DFT results

- Pt3Mg2Sc3 (space group P63/mcm, #193): r²SCAN shear modulus 33 GPa, Young's modulus 89 GPa
- MoTeO6 (space group P-1, #2): r²SCAN bulk modulus 80 GPa
- Zn2LaBaSi2 (space group P-3m1, #164): r²SCAN bulk modulus 62 GPa
- Cu3La3Sb4 (space group I-43d, #220): r²SCAN bulk modulus 74 GPa
- Ru12W13Mg4 (space group I-43m, #217), NM calculation: r²SCAN energy of formation 0.1 eV per atom
- SnMoTa (space group P4/nmm, #129): r²SCAN computed band gap 0.0 eV
- ThSiS4 (space group I-42d), (100) surface: GGA-PBEsol ionization potential 6.3 eV
- Nd2NiGe3 (space group Imm2), (112) surface: r²SCAN (remark: on the NiGe side of (112), next to Nd and Ni) energy of CH4's fragments side by side in r2SCAN -0.07 eV